gaseous C2F5COF, name: pentafluoropropionyl fluoride; r2SCAN-D4//ωB97X-D3(BJ) (remark: this method's mean absolute error is over its lab check's limit); VIE 12.00 eV; adiabatic electron affinity 0.85 eV
reaction Mo(C6H6)* + O* → Mo* + cyclo[CH(O)CHCHCHCHCH]* on Mo(321); harmonic transition-state theory on rev-vdW-DF2 (remark: this method missed its lab check on barriers; the barrier may be far too high, as the path may not begin at the reactant's lowest pose; only an estimate, as no saddle converged); 200 °C forward rate constant per site at unit coverages, log10(k/s⁻¹) -14.4; 300 °C forward rate constant per site at unit coverages, log10(k/s⁻¹) -9.5; 400 °C forward rate constant per site at unit coverages, log10(k/s⁻¹) -6.1; base-10 logarithm of the per-site reverse rate constant in s⁻¹ at 300 °C and unit coverages 6.3
Zn and Nb co-doped wurtzite GaN (25% and 12.5% of cation sites, respectively), no applied stress, one SQS realization with cell contents Ga30Zn12Nb6N48; r2SCAN+rVV10 (remark: not checked against measurements); thickness-extensional coupling factor squared, k_t² 3.1 %
bare W(110), ordered monolayer of the phosphonic acid C11H25O3P (R-PO(OH)2 → RPO3H* + ½ H2, R = undecyl), 4.72 molecules per nm², 1 per cell; rev-vdW-DF2 (remark: this kind of calculation missed its lab check; such tilts were far too large); off-normal tilt of the molecular chains 33 °
the reaction Rh(hfac)(CO)2(g) + 5/4 O2(g) → Rh(s) + CF3CHO(g) + 3/2 CF2O(g) + 1/2 CO2(g) + 3 CO(g), hfac: hexafluoroacetylacetonate; RPBE//rev-vdW-DF2 (remark: this method missed its lab check, putting depositions too far uphill); electronic energy of reaction -2.47 eV; ΔG_rxn (200 °C, each gas at 1 bar) -5.65 eV; ΔG_rxn (300 °C, each gas at 1 bar) -6.26 eV; ΔG_rxn (400 °C, each gas at 1 bar) -6.86 eV
bare TiN(100), reaction CF3C2H4SH → C3H4F3S* + H* (by S-H scission, on the surface's metal atoms), 1.16 nm² cell; optB88-vdW//r2SCAN+rVV10 (remark: not checked against measurements); ΔE_r for forming the adsorbed products from the non-interacting reactants -1.26 eV
atomic H adsorbed on a free monolayer of h-BN, surface concentration 0.74E14 cm-2; r2SCAN+rVV10; slab deformation energy 0.00 eV; adsorbate-surface interaction energy E_int at the adsorbed geometry -0.07 eV; nonlocal dispersion component of E_ads -0.03 eV; change in zero-point vibrational energy on adsorption 0.02 eV; highest harmonic wavenumber of the adsorbate 227 1/cm
amorphous Al2O3 with 7.2 OH per 100 Å² of surface, reaction C5H9O2* + H2 → tBuCOOH + H* at a full inhibitor layer of pivalic acid (bound by tBuCOOH + OH* → C5H9O2* + H2O; 3.6 per nm²), surface cell area 1.11 nm²; r2SCAN+rVV10 (remark: this method missed its lab check on layers' densities and losses; one patch of a glass that a learned potential made; the slab has a lower form); ΔE_r for forming the adsorbed products from the non-interacting reactants 0.82 eV; reaction energy from the separated reactants to the separated products 2.16 eV; reaction energy for desorption of the gaseous product 1.34 eV